First-principles data

Q: What does PBEsol give for LaZnAl3As4O (P3m1)?
A: The magnetic moment is 0.00 μB per atom.

Task: estimate the HSE06 result for CaZrSiF2 (P3m1).
Answer: calculated least direct gap 1.72 eV and calculated band gap with spin-orbit coupling 1.18 eV

Task: estimate the r2SCAN result for Ta7Re4B4 (Immm).
Answer: magnetic moment 0.00 μB per atom

Q: What does HSE06 give for MoO2 (P31m)?
A: The calculated least direct gap is 2.32 eV, the calculated band gap with spin-orbit coupling is 2.19 eV and the density is 5.13 g/cm³.
Experiment gives MoO2 (rutile-type) a density of 6.47 g/cm³.